DFT results

Q: What does PET-MAD-S 1.6 (machine-learned potential) give for AlCu6Ti [Pmm2]?
A: The energy of mixing from TiCu3 and AlCu3 in the Pmmn structure is 38.43 meV/atom.